Calculated properties

Crystal	Symmetry	Case	Functional	Remark	Result
B20 RuSi	-	(111)-plane biaxial strain: +1.5%	GGA-PBEsol	-	E_strain 8.272 meV per atom; mean biaxial stress (tension positive) 6.722 GPa
cubic Ba₄AsSe₃	Pm3̄m	-	r²SCAN	-	mean density of states in a window of roughly ±0.2 eV centred on E_F 0.574 states/eV per atom; Voigt–Reuss–Hill shear modulus 19.43 GPa; Young's modulus E in the Hill approximation 49.70 GPa; elastic stiffness constant C11 79.14 GPa; elastic stiffness constant C12 16.64 GPa; elastic stiffness constant C44 14.00 GPa
Mg3HgSe4	Pmm2	on the lattice of Cd3HgSe4	GGA-PBEsol	doubtful	directionally averaged hole effective mass (harmonic mean) 0.713 m_e
Mg2ScNi9	R-3m	-	GGA-PBEsol	-	magnetic moment per atom 0.11 Bohr magnetons per atom